DFT results

crystal  system  method  remark  mean effective coordination number of Mg  mean bond length of Mg [Å]  mean Bader charge of Mg [e]  mean change in the bond vectors far from the dopants [Å]
unsupported w-ZnO(0001) film (P6_3mc, 7 cation layers)  2×2 surface cell, positive face with 2 OH⁻ added, negative face with 2 H⁺ added, 1 Mg replacing Zn per 36 Å² cell, located in the positive face's outermost cation layer  r²SCAN+rVV10  not checked against measurements  4.9  2.070  1.69  0.00